- Sr2OTe (110) surface [No. 63], 12.2 Å slab: DFT-HSE06 VBM depth below vacuum 4.79 eV